Simulation summary

Crystal; Space group; Case; Functional; Result
AuCoF6; P-1; ultrathin sheet, 2 layers; r2SCAN+rVV10; electron affinity 7.33 eV
Ba2CaTeO6; Fm-3m; -; HSE; calculated smallest direct gap 5.355 eV
Y2PdGa2; C2/m; (010) surface plane, 4.3 Å film; HSE; work function 3.45 eV
Ca2PtAuN; P4/mmm; C substituting for N, 1 in 8; HSE; density of states within about 0.4 eV of the Fermi level 0.344 states/eV per atom